We ran harmonic transition-state theory on optB88-vdW//rev-vdW-DF2 on the reaction ScCp2* + AlH3Cl* → ScHCp2* + AlH2Cl* on Al/Sc-terminated Al3Sc(111) (remark: the same calculation in rev-vdW-DF2 missed its lab check on barriers; an adsorbate's ring lies on the surface, and has nearly left its metal; only an estimate, as no saddle converged) and found that its 300 °C reverse rate constant per site at unit coverages, log10(k/s⁻¹) is 8.4.
When the reaction Ru(C2H5)Cp(CO)2* → RuCp(CO)2* + C2H5* on Ru(10-15) is calculated with harmonic transition-state theory on rev-vdW-DF2 (remark: this method missed its lab check on barriers; an adsorbate's ring lies on the surface, and has nearly left its metal), the 300 °C reverse rate constant per site at unit coverages, log10(k/s⁻¹) is -14.0.
We ran harmonic transition-state theory on optB88-vdW//rev-vdW-DF2 on the surface reaction N2H4(ads) → 2 NH2(ads) on Mo(321) with 2.4 preadsorbed Cp ligands per nm² (1.67 nm² of surface per periodic cell) (remark: the same calculation in rev-vdW-DF2 missed its lab check on clean surfaces' barriers; the layer rearranges into a lower form than its reference; the layer has a lower arrangement that the search missed) and found that its 300 °C reverse rate constant per site at unit coverages, log10(k/s⁻¹) is -18.1.
We ran harmonic transition-state theory on rev-vdW-DF2 on the reaction Ni(cyclo[CCHCHCHCH])(Cp)* → Ni(Cp)* + cyclo[CCHCHCHCH]* on Ni/Si-terminated NiSi(010) (axes b < a < c) (remark: this method missed its lab check on barriers; the surface itself rearranges; the barrier may be far too high, as the path may not begin at the reactant's lowest pose) and found that its 300 °C reverse rate constant per site at unit coverages, log10(k/s⁻¹) is 4.8.
We ran harmonic transition-state theory on RPBE//rev-vdW-DF2 on the reaction Ru(C6H6)(chd)* → Ru(cyclo[CCHCHCHCHCH])(chd)* + H* on Al/Ru-terminated RuAl(110) (chd: 1,3-cyclohexadiene) (remark: an adsorbate's ring lies on the surface, and has nearly left its metal) and found that its 300 °C reverse rate constant per site at unit coverages, log10(k/s⁻¹) is -3.8.
We ran harmonic transition-state theory on RPBE//rev-vdW-DF2 on the reaction Si3H8* → SiH3SiH2SiH2* + H* on Si-terminated IrSi(011) (axes b < a < c) precovered with 4.4 PF3 per nm² (1.57 nm² of surface per periodic cell) and found that its 300 °C reverse rate constant per site at unit coverages, log10(k/s⁻¹) is 2.9 and its log10 of the reactive sticking probability at 300 °C, assuming no blocking by the layer is -25.1.
We ran harmonic transition-state theory on optB88-vdW//rev-vdW-DF2 on the reaction Al(CH3)3* → Al(CH3)2* + CH3* on Al/Ni-terminated NiAl(110) precovered with 2.4 acac per nm² (1.64 nm² cell, acac: acetylacetonate) (remark: the same calculation in rev-vdW-DF2 missed its lab check on clean surfaces' barriers) and found that its 300 °C reverse rate constant per site at unit coverages, log10(k/s⁻¹) is 4.4.
When the reaction ZrCp2Cl2* + AlI2* → ZrCp2Cl* + AlClI2* on Al-terminated D023-ZrAl3(110) is calculated with harmonic transition-state theory on rev-vdW-DF2 (remark: this method missed its lab check on barriers), the 300 °C reverse rate constant per site at unit coverages, log10(k/s⁻¹) is 9.0.
When NiCl2(ads) → NiCl(ads) + Cl(ads) on Ni-terminated δ-Ni2Si(100) (axes b < a < c), Si-precovered at 13.4 nm⁻² (1.05 nm² of surface per periodic cell) is calculated with harmonic transition-state theory on r2SCAN+rVV10//rev-vdW-DF2 (remark: the same calculation in rev-vdW-DF2 missed its lab check on clean surfaces' barriers; the surface itself rearranges; the saddle is mainly another motion than the bond's breaking), the 300 °C reverse rate constant per site at unit coverages, log10(k/s⁻¹) is 3.9.
When the reaction Co(acac)3* → Co(acac)2* + acac* on Si-terminated CoSi2(111) precovered with 4.0 Si per nm² (1.49 nm² cell, acac: acetylacetonate) is calculated with harmonic transition-state theory on optB88-vdW//rev-vdW-DF2 (remark: the same calculation in rev-vdW-DF2 missed its lab check on clean surfaces' barriers; the surface itself rearranges; DFT didn't follow the whole path), the 300 °C reverse rate constant per site at unit coverages, log10(k/s⁻¹) is -2.0.
We ran harmonic transition-state theory on rev-vdW-DF2 on the surface reaction HCO* → CO* + H* over θ-CuAl2(101) (Al/Cu termination) (remark: this method missed its lab check on barriers) and found that its 300 °C reverse rate constant per site at unit coverages, log10(k/s⁻¹) is 7.2.
When the elementary step H2* → 2H* on Ir(111) with a N precoverage of 5.8 × 10¹⁴ atoms/cm² (1.03 nm² of surface per periodic cell) is calculated with harmonic transition-state theory on rev-vdW-DF2 (remark: this method missed its lab check on clean surfaces' barriers; the saddle is mainly another motion than the bond's breaking), the 300 °C reverse rate constant per site at unit coverages, log10(k/s⁻¹) is 7.6 and the log10 of the reactive sticking probability at 300 °C, assuming no blocking by the layer is -0.2.
We ran harmonic transition-state theory on r2SCAN+rVV10//rev-vdW-DF2 on the reaction MoCl5* + SiI3* → MoCl4* + SiClI3* on Si-terminated hexagonal MoSi2(10-11) (remark: the same calculation in rev-vdW-DF2 missed its lab check on barriers; the surface itself rearranges; the path may rise further; a much lower path may exist; only an estimate, as no saddle converged) and found that its 300 °C reverse rate constant per site at unit coverages, log10(k/s⁻¹) is 3.3.
When the reaction Rh(C2H4)2* → Rh(C2H4)* + C2H4* on Al/Rh-terminated RhAl(110) precovered with 4.0 Al(CH3) per nm² (1.01 nm² of surface per periodic cell) is calculated with harmonic transition-state theory on r2SCAN+rVV10//rev-vdW-DF2 (remark: the same calculation in rev-vdW-DF2 missed its lab check on clean surfaces' barriers; the layer rearranges into a lower form than its reference), the 300 °C reverse rate constant per site at unit coverages, log10(k/s⁻¹) is -2.4.
We ran harmonic transition-state theory on RPBE//rev-vdW-DF2 on the splitting of adsorbed MoBr3 into adsorbed MoBr2 and one bromine adatom on Si-terminated Mo3Si(110) with silicon predeposited at an areal density of 17.7 atoms/nm² (1.35 nm² of surface per periodic cell) (remark: the surface itself rearranges; the search may have missed a lower arrangement of the layer) and found that its 300 °C reverse rate constant per site at unit coverages, log10(k/s⁻¹) is 9.9.
When the dissociation step H2(a) → 2 H(a) on Rh(211) bearing an adlayer of 2.2 EtCp per square nanometre (1.78 nm² of surface per periodic cell) is calculated with harmonic transition-state theory on RPBE//rev-vdW-DF2 (remark: the layer rearranges into a higher form than its reference, and a lower one may exist; the search may have missed a lower arrangement of the layer), the 300 °C reverse rate constant per site at unit coverages, log10(k/s⁻¹) is 5.6 and the log10 of the reactive sticking probability at 300 °C, assuming no blocking by the layer is -4.2.
We ran harmonic transition-state theory on rev-vdW-DF2 on the reaction WCl5* + AlH3Cl* → WHCl5* + AlH2Cl* on W(110) (remark: this method missed its lab check on barriers; a pose with a barely broken bond is lower; the path's real top is probably higher; only an estimate, as no saddle converged) and found that its 300 °C reverse rate constant per site at unit coverages, log10(k/s⁻¹) is 13.1.
We ran harmonic transition-state theory on RPBE//rev-vdW-DF2 on the reaction Ti(N(CH3)2)3(Cp)* + H* → Ti(N(CH3)2)3* + CpH* on Si/Ti-terminated C54-TiSi2(131) (axes a < b < c) (remark: only an estimate, as no saddle converged) and found that its 300 °C reverse rate constant per site at unit coverages, log10(k/s⁻¹) is -4.8.
We ran harmonic transition-state theory on RPBE//rev-vdW-DF2 on the Si3H8* → SiH3SiH2* + SiH3* step on MnP-type RhSi(011) (setting b < a < c) with Si termination and 12.6 Si atoms nm⁻² of precoverage (1.58 nm² of surface per periodic cell) (remark: the search may have missed a lower arrangement of the layer) and found that its 300 °C reverse rate constant per site at unit coverages, log10(k/s⁻¹) is -4.8 and its log10 of the probability of reaction per surface impingement from the gas at 300 °C is -15.7.
When the SiHCl3* → SiHCl2* + Cl* step on Co/Si-terminated CoSi(100) carrying 2.6 preadsorbed acetylacetonate (acac) ligands per nm² (1.56 nm² cell, acac: acetylacetonate) is calculated with harmonic transition-state theory on RPBE//rev-vdW-DF2 (remark: a lower path may have been missed; DFT didn't follow the whole path), the 300 °C reverse rate constant per site at unit coverages, log10(k/s⁻¹) is -5.8 and the log10 of the reactive sticking probability at 300 °C, assuming no blocking by the layer is -23.8.